Simulation summary

## hydrogen-passivated silicon (110) surface, reaction SiCl4(g) + H* → SiCl3* + HCl(g) (exchange with a surface group; the two bonds swap partners) at a surface Si atom, 1.25 nm² cell
transition-state theory on ωB97M-V//r2SCAN+rVV10 with a CCSD(T) cluster correction results
remark: not checked against measurements; another reaction may be faster
log10 of the rate coefficient in s⁻¹ for crossing the barrier out of the adsorbed state at 800 °C: -1.3
log10 of the rate coefficient in s⁻¹ for crossing the barrier out of the adsorbed state at 1000 °C: 0.9